Simulation summary

[r2SCAN+rVV10] substrate-free Hf₀.₅Zr₀.₅O₂ film with a thickness of 6 cation layers, cut parallel to the (111) plane of the polar Pca21 crystal, spontaneous polarization along c, Hf/Zr/Hf/Zr plane sequence, 1 OH⁻/45 Å² added to the + face, 1 H⁺/45 Å² to the − face (remark: not checked against measurements; sensitive to the arrangement of H; the k-mesh can miss a band edge): electron affinity (from the bulk band edge, polarization's positive face) = 2.48 eV, electron affinity (from the bulk band edge, polarization's negative face) = 1.84 eV
[r2SCAN+rVV10] substrate-free ZrO₂ film with a thickness of 6 cation layers, cut parallel to the (011) plane of the polar Pca21 crystal, spontaneous polarization along c, positive termination gains 1 F⁻ and negative termination has 1 O swapped for F, both per 38 Å² (remark: not checked against measurements; the k-mesh can miss a band edge): electron affinity (from the bulk band edge, polarization's positive face) = 4.08 eV, electron affinity (from the bulk band edge, polarization's negative face) = 2.22 eV
[r2SCAN+rVV10] a free-standing (-101) film of 8 cation layers cut from monoclinic (P21/c) HfO2, with 5 H2O taken up on each face per 35 Å² cell (remark: not checked against measurements; some molecules are loosely bound and turn easily; sensitive to the arrangement of H; the k-mesh can miss a band edge): electron affinity (from the bulk band edge, face with the higher vacuum level) = 1.51 eV, electron affinity (from the bulk band edge, face with the lower vacuum level) = 1.41 eV
[r2SCAN+rVV10] unsupported (0001) slab of corundum-type α-Al₂O₃ (space group R3̄c) containing 8 cation layers, HF adsorbed on both surfaces at 2 per 20 Å² each, indexed to lattice parameters 4.8, 4.8 and 13.0 Å (remark: not checked against measurements; the lowest empty level may be a vacuum state; sensitive to the arrangement of H; the k-mesh can miss a band edge): electron affinity (face with the higher vacuum level) = 2.00 eV, electron affinity (face with the lower vacuum level) = 0.51 eV, calculated band gap (counting any surface states) = 5.30 eV
[one-shot HSE06 on r2SCAN+rVV10 orbitals and geometries] freestanding MgO thin film with (110) surfaces and 12 cation layers derived from the Fm-3m rocksalt structure, unpassivated (remark: not checked against measurements; the k-mesh can miss a band edge): electron affinity (from the bulk band edge, mean of both faces) = 0.02 eV
[r2SCAN+rVV10] free-standing (0001) film of 4 cation layers cut from hexagonal (P-3m1) La2O3, indices referred to a 3.9 × 3.9 × 6.1 Å cell, in-plane lattice parameters optimized, as-cut areas used, clean surfaces (remark: not checked against measurements; the k-mesh can miss a band edge): electron affinity (from the bulk band edge, mean of both faces) = 1.54 eV
[one-shot HSE06 on r2SCAN+rVV10 orbitals and geometries] a free-standing (010) film of 5 cation layers cut from brookite (Pbca) TiO2, indexed on a 9.2 × 5.4 × 5.1 Å cell, bare (remark: not checked against measurements; one-shot gaps come out too wide in this compound; the k-mesh can miss a band edge): electron affinity (mean of both faces) = 3.59 eV, calculated band gap (counting any surface states) = 4.73 eV
[one-shot HSE06 on r2SCAN+rVV10 orbitals and geometries] a free-standing (001) film of 6 cation layers cut from β (C2/m) Ga2O3, indexed on a 12.2 × 3.0 × 5.8 Å cell, 2×1 cell, with 1 × (O replaced by 2 Cl) on each face per 37 Å² cell (remark: not checked against measurements; the k-mesh can miss a band edge): electron affinity (from the bulk band edge, mean of both faces) = 4.62 eV